hydrogen interstitial defect in amorphous In-Ga-Zn oxide of metal composition In:Ga:Zn = 2:1:2, 161-atom sample no. 5
functional: HSE06 + transition-state theory with r²SCAN prefactors
remark: a learned potential made the glass; the activation energy is too high, to judge by measurements
log10 D (cm²/s) at 100 °C, q = +1: -19.7
log10 D (cm²/s) at 200 °C, q = +1: -15.9

hydrogen interstitial defect in amorphous In-Ga-Zn oxide of metal composition In:Ga:Zn = 1:3:2, 168-atom sample no. 3
functional: HISS + transition-state theory with r²SCAN prefactors
remark: a learned potential made the glass; the activation energy is too high, to judge by measurements
log10 D (cm²/s) at 100 °C, q = +1: -24.1
log10 D (cm²/s) at 200 °C, q = +1: -19.4
log10 D (cm²/s) at 300 °C, q = +1: -16.4
log10 D (cm²/s) at 400 °C, q = +1: -14.2

hydrogen interstitial defect in amorphous In-Ga-Mg oxide of metal composition In:Ga:Mg = 1:1:1, 154-atom sample no. 1
functional: HSE06 (relaxed in HSE06) + transition-state theory with r²SCAN prefactors
remark: a learned potential made the glass; the activation energy is too high, to judge by measurements on In-Ga-Zn oxides; corrected for the glass's own relaxation
trap-limited defect diffusivity at 100 °C as log10(D in cm²/s), EF at the CBM, trapping in charge state -1: -18.8
trap-limited defect diffusivity at 200 °C as log10(D in cm²/s), EF at the CBM, trapping in charge state -1: -14.9
trap-limited defect diffusivity at 300 °C as log10(D in cm²/s), EF at the CBM, trapping in charge state -1: -12.4
trap-limited defect diffusivity at 400 °C as log10(D in cm²/s), EF at the CBM, trapping in charge state -1: -10.7

interstitial H in a-InGaZnO4 at a reduced density of 5.53 g/cm³, 168-atom sample no. 6
functional: DD-PBE0 + transition-state theory with r²SCAN prefactors
remark: a learned potential made the glass; the activation energy is too high, to judge by measurements
log10 D (cm²/s) at 100 °C, q = +1: -19.3
log10 D (cm²/s) at 200 °C, q = +1: -15.9
log10 D (cm²/s) at 400 °C, q = +1: -12.0

interstitial H in non-crystalline In-Ga oxide of metal ratio In:Ga = 1:2, 180-atom sample no. 4
functional: r²SCAN + transition-state theory
remark: a learned potential made the glass; the activation energy is too high, to judge by measurements
log10 D (cm²/s) at 100 °C, q = +1: -20.9
log10 D (cm²/s) at 200 °C, q = +1: -16.8
log10 D (cm²/s) at 300 °C, q = +1: -14.1
log10 D (cm²/s) at 400 °C, q = +1: -12.3

hydrogen interstitial defect in amorphous In-Ga-Zn oxide of metal composition In:Ga:Zn = 1:1:4, mean over samples
functional: HSE06 (relaxed in HSE06) + transition-state theory with r²SCAN prefactors
remark: a learned potential made the glass; the activation energy is too high, to judge by measurements
trap-limited defect diffusivity at 100 °C as log10(D in cm²/s), EF at the CBM, trapping in charge state -1: -16.5
trap-limited defect diffusivity at 200 °C as log10(D in cm²/s), EF at the CBM, trapping in charge state -1: -13.3

interstitial H in amorphous Ga2O3, mean over samples
functional: HSE06 + transition-state theory with r²SCAN prefactors
remark: a learned potential made the glass; the activation energy is too high, to judge by measurements
trap-limited defect diffusivity at 100 °C as log10(D in cm²/s), EF at the CBM, trapping in charge state -1: -20.3
trap-limited defect diffusivity at 200 °C as log10(D in cm²/s), EF at the CBM, trapping in charge state -1: -16.2
trap-limited defect diffusivity at 300 °C as log10(D in cm²/s), EF at the CBM, trapping in charge state -1: -13.6
trap-limited defect diffusivity at 400 °C as log10(D in cm²/s), EF at the CBM, trapping in charge state -1: -11.8